First-principles data

hexagonal BaZnSi (space group P6$_3$/mmc, No. 194), cell and coordinates from the r²SCAN meta-GGA / GGA-PBEsol / mean Fermi velocity v$_F$: 4.55 ×10⁵ m/s
otherwise H-saturated Si(001)(2×1) containing rebonded SB steps, reaction C2H2(g) → C2H2* (addition to dangling bonds; one C atom bonds to each site) at two neighbouring rebonded atoms at a step's foot (bare Si and bare Si), 4.73 nm² surface cell / r2SCAN+rVV10 / ZPE(TS) − ZPE(adsorbed state): -0.04 eV / ZPE contribution to the saddle-point energy relative to the separated reactants: 0.00 eV / zero-point vibrational contribution to the energy of reaction, with the separated reactants as the zero of energy and the product as the final state: 0.14 eV
bare W(110) slab, surface W atom (bonded to 10 W, and to Cl and Al of the adsorbate; 0.1 Å above the adsorbate-free surface's top heavy atom; one of 2 alike) beside reacted AlCl3 (split into AlCl (on W) and 2 × Cl (on W)), adsorbed at an areal density of 0.88/nm² / r2SCAN on r2SCAN+rVV10 geometries (remark: other products may be lower) / ground-state QTAIM charge of W: -0.21 e / final-state Bader charge of W, including the core-hole charge: -0.79 e / CLS_max − CLS_min for W 4f7/2 over like atoms (initial state): 0.18 eV
InGaZnO$_4$ in a low-density amorphous state at 4.75 g/cm³, O atom (bonded to 1 In, 1 Ga and 1 Zn; 3.56 Å from the defect) at interstitial H (charge -1; as H on metal; nearest metals Ga at 1.6 Å, In at 2.6 Å, Zn at 2.7 Å, In at 3.4 Å and Ga at 3.6 Å) / HSE06 on r2SCAN geometries (remark: such values missed their lab check; a learned potential made the glass; usually not the lowest form at this charge) / ¹⁷O NMR quadrupolar coupling parameter C_Q: 6.41 MHz